Calculated properties

Compound; Case; Functional; Remark; Result
Ge dangling bond backed by two Si and one Ge near the interface of SiO2 on relaxed Si0.5Ge0.5(001); 1.4 Å into the Si0.5Ge0.5 from interface 1, total charge 0, reaction: Ge-Cl + H2O → Ge-OH + HCl; r²SCAN+rVV10; "one path at one site in one model; an end point may not be fully relaxed; the climb out of an intermediate well exceeds this barrier; more than one step, with one saddle converged; not checked against measurements"; reverse energy barrier 0.08 eV
Si_3≡C• defect near the interface of SiO2 on the polar faces of 4H-SiC; 0.8 Å into the 4H-SiC from interface 2, the C face, (000-1), of 4H-SiC against SiO2, total charge +1, reaction: among the atoms of C-H + H on an anion, a step that breaks O-H and forms C-H; hybrid DFT (HSE06); "one path at one site in one model; a more direct path may be much lower; this method missed its lab check"; reverse energy barrier 0.48 eV
(2×1)-reconstructed Si(100) surface with each dimer atom capped by a single H; etch step (*Si)2(*SiH)SiH + Br(g) → (*Si)2(*SiH)Si• + HBr(g) (Br• taking H), computational cell spanning 1.18 nm² in the surface plane; RPBE//r²SCAN+rVV10; "r2SCAN+rVV10 missed its lab check on barriers; a barrierless path may exist; a lower path may exist; semilocal DFT tends to lower or remove radicals' barriers; the product is barely a minimum; the saddle may be that of another motion"; "activation energy of the reverse reaction starting from the adsorbed products -0.01 eV; overall reaction barrier, taken as the greatest climb from any state to a later one on the energy profile including desorption 0.08 eV"
hydroxylated (0001) surface of α-quartz SiO2 with 9.7 geminal silanol groups nm⁻²; "etch step (*O)SiF3 + HF(g) + HF(g) → *OH + HF(g) + SiF4(g) (HF breaking the last Si-O back bond, with a second HF as the proton's relay; once the site has reacted with 1 HF), simulation cell with a 1.44 nm² cross-section parallel to the surface"; r²SCAN+rVV10; "this method missed its lab check on barriers; a higher saddle may lie on the way; other bonds change too; the saddle covers only a later part of the step; the saddle covers only part of the step"; Ea,rev (from an intermediate) 0.54 eV
AlN (0001) growth surface, 2×2, with N adatoms and H surface coverage; "reaction GeH4(g) + H* → GeH3* + H2(g) (exchange with a surface group; the molecule's H atom bonds to the surface group's H atom, and the rest of the molecule stays on the surface) at a surface N adatom, cell cross-section 1.00 nm² parallel to the surface"; rev-vdW-DF2//r²SCAN+rVV10; "not checked against measurements; the product isn't quite the equation's"; reverse reaction barrier relative to the adsorbed product state 0.31 eV
β-Si3N4(0001) with NH2 and NH coverages of 6.0 and 6.0 nm⁻²; "etch step (*N)SiF3 + H(g) → *N• + SiHF3(g) (H• breaking the last Si-N back bond, from the Si side; once the site has reacted with 2 HF), computational cell spanning 1.50 nm² in the surface plane"; HSE06-D3(BJ)//r²SCAN+rVV10 with a CCSD(T) cluster correction; "this method missed its lab check on barriers; a lower path may exist; any barrier to the etchant's arrival is left out; semilocal DFT tends to lower or remove radicals' barriers; the saddle covers only a later part of the step; the saddle covers only part of the step"; activation energy of the reverse reaction starting from the adsorbed products 0.43 eV
unsaturated Ga bond with As_2O back-bonds near the interface of Al2O3 on cation-terminated In0.5Ga0.5As(001); 0.5 Å into the In0.5Ga0.5As from interface 2, the lower cation-terminated (001) face of In0.5Ga0.5As against Al2O3, total charge 0, reaction: Ga-F + H2O → Ga-OH + HF; r²SCAN+rVV10; "one path at one site in one model; an end point may not be fully relaxed; more than one step, with one saddle converged; the path dips below its end; not checked against measurements"; reverse energy barrier 0.61 eV
fluorinated anatase TiO2(001) with 4.7 terminal F per nm²; etch step *TiF + HCl(g) → *TiF-Cl + H (on 1 O) (HCl splitting its H-Cl bond), simulation cell with a 1.28 nm² cross-section parallel to the surface; RPBE//r²SCAN+rVV10; "not checked against measurements; a higher saddle may lie on the way; the saddle covers only a later part of the step; the saddle covers only part of the step"; reverse activation barrier, Ea,rev 0.55 eV
otherwise hydrogen-covered GaN(0001) surface; "reaction Zn(C2H5)2(g) + NH2* → NH(ZnC2H5)* + C2H6(g) (exchange with a surface group; the two bonds swap partners) at a surface Ga atom, θ_H = 0.75 ML, neighbouring Ga site occupied by H, cell area 1.05 nm²"; r²SCAN+rVV10; "not checked against measurements; a barrierless path may exist; a higher saddle may lie on the way; the saddle covers only a later part of the step; the saddle covers only part of the step; the surface rearranged as it relaxed"; reverse reaction barrier relative to the adsorbed product state 0.38 eV
bare GaSb(110); "etch step *GaCl + HCl(g) → *GaCl-Cl + H (on 1 Sb) (HCl splitting its H-Cl bond; once the site has reacted with 1 HCl), 1.58 nm² cell"; RPBE//r²SCAN+rVV10; "not checked against measurements; a higher saddle may lie on the way; other bonds change too; the product isn't quite the equation's; the saddle covers only a later part of the step; the saddle covers only part of the step"; reverse activation barrier 0.57 eV
(110) surface of tungsten carrying 0.9 F per nm² on the terrace; etch step *WF5 + *F → WF6(g) (the W is an adatom, and takes F from the terrace), simulation cell with a 1.13 nm² cross-section parallel to the surface; rev-vdW-DF2//r²SCAN+rVV10; "not checked against measurements; a higher saddle may lie on the way; its electronic state is in doubt; the path was followed in a higher electronic state; the saddle may be that of another motion"; activation energy of the reverse reaction, measured from the adsorbed products 0.45 eV
•Ge≡Ge3 defect near the HfO2/Ge(001) interface; 0.6 Å into the Ge from interface 1, the upper (001) face of Ge against HfO2, total charge 0, reaction: Ge-H → H in one of that atom's back bonds; HISS; "one path at one site in one model; the bonds that change differ from those named; not checked against measurements"; reverse energy barrier 0.21 eV
hydroxylated rutile SnO2(110) with 4.7 terminal OH and 4.7 μ-OH per nm²; "reaction O-Sn(iPr)(NMe2)2* + H2O → O-Sn(iPr)(NMe2)(OH)* + HNMe2 (co-reactant's ligand exchange; following O-H* + Sn(iPr)(NMe2)3 → O-Sn(iPr)(NMe2)2* + HNMe2; the grafted Sn is bonded to one O of the surface), cell cross-section 1.29 nm² parallel to the surface"; HSE06-D3(BJ)//r²SCAN+rVV10; "r2SCAN+rVV10 missed its lab check on barriers; a lower path may exist; other bonds change too; sensitive to the slab's thickness"; "reverse reaction barrier relative to the adsorbed product state 0.70 eV; energetic span of the reaction path, desorption included (largest rise from any state to a later one) 0.63 eV"
bare m-ZrO2(-111) surface; "etch step *ZrBr + HBr(g) → *ZrBr-Br + H (on 1 O), where Br is shared with Zr (HBr splitting its H-Br bond; once the site has reacted with 1 HBr), simulation cell with a 1.33 nm² cross-section parallel to the surface"; r²SCAN+rVV10; "not checked against measurements; a barrierless path may exist; a higher saddle may lie on the way; other bonds change too; the product isn't quite the equation's; the saddle covers only a later part of the step; the saddle covers only part of the step"; reverse activation barrier, Ea,rev 0.71 eV
clean InAs (111)B substrate with the (2×2) surface structure; reaction SiH4(g) → SiH3* + H* (dissociative adsorption) at two atoms of one trimer (bare As and bare As), cell cross-section 1.92 nm² parallel to the surface; HSE06-D3(BJ)//r²SCAN+rVV10; "r2SCAN+rVV10 missed its lab check on barriers; other bonds change too"; barrier for the reverse reaction 0.69 eV
bare m-WO3(001) surface; etch step HF(g) → F (on 1 W) + H (on 1 O) (HF splitting its H-F bond, starting over W and O), simulation cell with a 1.08 nm² cross-section parallel to the surface; r²SCAN+rVV10; "not checked against measurements; the product is barely a minimum"; reverse activation barrier, Ea,rev 0.02 eV
near-interface V_O, SiO2 on the polar faces of Al0.25Ga0.75N; 5.9 Å into the amorphous SiO2 from interface 1, the metal face, (0001), of Al0.25Ga0.75N against SiO2, total charge 0, reaction: among the atoms of Si-Si + H2, a step that breaks H-H and forms Si-H and Si-H; hybrid DFT (HSE06); "one path at one site in one model; a more direct path may be much lower; may include a change elsewhere in the stack; not checked against measurements"; reverse energy barrier 4.56 eV
In dangling bond with two P and one O back bonds near the interface between Al2O3 and In-terminated InP(001); 0.4 Å into the InP from interface 2, the lower cation-terminated (001) face of InP against Al2O3, total charge 0, reaction: In-H → H in one of that atom's back bonds; RPBE; "one path at one site in one model; the bonds that change differ from those named; the products have a lower arrangement; not checked against measurements"; "reverse energy barrier 0.95 eV; reaction energy, ΔE 0.21 eV"
a Si dangling bond (backed by three O) near the interface of nitrided SiO2 on Si0.75Ge0.25(110) strained to Si; 6.1 Å into the amorphous SiO2 from interface 1, total charge 0, reaction: Si• + HF → Si-F + H; RPBE; "one path at one site in one model; the released atom ends up bonded, not free; not checked against measurements"; reverse energy barrier 2.40 eV
vacant O site near the junction of Si4O5N2 with the (001) surface of Si; 1.3 Å into the Si from interface 2, total charge +1, reaction: Si-H-Si → Si-Si + H on a nearby anion; hybrid DFT (HSE06); "one path at one site in one model; the products have a lower arrangement; not checked against measurements"; "reverse energy barrier 0.84 eV; reaction energy, ΔE 0.56 eV"
hydroxylated hexagonal La2O3(0001) with a surface OH concentration of 10.0 × 10¹⁴ cm⁻²; reaction O-H* + AlMe3 → O-AlMe2* + CH4 (first ligand exchange), cell cross-section 1.20 nm² parallel to the surface; ωB97M-V//r²SCAN+rVV10; "r2SCAN+rVV10 missed its lab check on barriers; other bonds change too"; reverse reaction barrier relative to the adsorbed product state 1.95 eV
clean Rh(111); reaction Cu(acac)2 → Cu(acac)* + acac* (dissociative adsorption), cell cross-section 0.99 nm² parallel to the surface; RPBE//r²SCAN+rVV10; "r2SCAN+rVV10 missed its lab check on barriers; a higher saddle may lie on the way; crowded by its periodic images; its electronic state is in doubt; r2SCAN+rVV10's magnetism here may be an artefact; the saddle covers only a later part of the step; the saddle covers only part of the step"; barrier for the reverse reaction 0.62 eV
N dangling bond (backed by three Ga) near the interface of HfO2 on GaN(0001); 1.2 Å into the GaN from interface 2, the N face, (000-1), of GaN against HfO2, total charge 0, reaction: N• + H2 → N-H + H; r²SCAN+rVV10; "one path at one site in one model; the released atom ends up bonded, not free; the products have a lower arrangement; not checked against measurements"; "reverse energy barrier 2.24 eV; reaction energy, ΔE -2.00 eV"
2×2 adatom structure of clean Ge(111); "reaction PH2C(CH3)3(g) → PH2* + C(CH3)3* (dissociative adsorption; PH2 goes to the Ge rest atom and C(CH3)3 to the Ge adatom) at an adatom and the nearest rest atom (bare Ge and bare Ge), cell cross-section 1.66 nm² parallel to the surface"; RPBE//r²SCAN+rVV10; "r2SCAN+rVV10 missed its lab check on barriers; other bonds change too"; barrier for the reverse reaction 1.58 eV